DFT (PBEsol) predicts that Ti2NbN3 (Immm) has a longitudinal acoustic velocity (polycrystalline average) of 9.231 km s⁻¹, a polycrystalline transverse sound velocity of 5.320 km s⁻¹ and a θD from the mean sound velocity of 824.3 K.